compound	space group	case	theory	strain energy [meV/atom]	mean biaxial stress (tension positive) [GPa]
high-temperature clinoenstatite (MgSiO3)	C2/c	-0.75% biaxial strain in the (001) plane	PET-OMat-S (machine-learned potential)	0.720	-1.377
CoFe	Imma	-0.8% biaxial strain in the (001) plane	MACE-MPA-0 (machine-learned potential)	1.895	-3.343
Pd2Ni2GeSi3	Pm, No. 6	+2% biaxial strain parallel to (001)	SevenNet-l3i5 (machine-learned potential)	5.093	2.890
orthorhombic tridymite (SiO2)	C2221	+3% biaxial strain in the (100) plane, other dimensions held	BKS (force field)	8.529	3.060